* MgPt₂Ni (space group P4/mmm), spins antiparallel between neighbouring (100) planes: HSEsol density of states within about 0.4 eV of the Fermi level 0.363 states/eV per atom, largest spin moment on one atom 1.007 μB
* In₃Bi₆SbAs₂ (space group C2/m): DFT (r2SCAN) density of states within about 0.4 eV of the Fermi level 0.519 states/eV per atom
* Sn₆S₅ (space group C2/m), ε_[001] = -0.8%, uniaxial: MVS density of states within about 0.4 eV of the Fermi level 0.254 states/eV per atom
* Nb₂RuIrO₈ (space group Imm2), (001)-plane biaxial strain: +0.5%: TPSS density of states within about 0.4 eV of the Fermi level 0.246 states/eV per atom, spin polarisation near the Fermi level -29.86 %, largest spin moment on one atom 0.633 μB
* Fe4Ge (space group I4/m), spins parallel: hybrid DFT (HSE06) density of states within about 0.4 eV of the Fermi level 0.392 states/eV per atom, spin polarisation near the Fermi level -44.21 %, largest spin moment on one atom 2.892 μB
* InB₅P₃Sb₃ (space group P3m1): DFT (r2SCAN) density of states within about 0.4 eV of the Fermi level 0.137 states/eV per atom
* SnBi₃O₇ (space group C222₁): OFR2 (remark: doubtful: the average over energy may be far from the value at the Fermi level itself, and can even change the other way) density of states within about 0.4 eV of the Fermi level 0.296 states/eV per atom
* Hf₄MoGa (space group P4/mcc): DFT (r2SCAN) density of states within about 0.4 eV of the Fermi level 0.892 states/eV per atom, shear modulus (Hill average) 45.68 GPa, Young's modulus (Hill average) 122.5 GPa, elastic constant C11 185.2 GPa, elastic constant C12 112.3 GPa, elastic constant C13 95.93 GPa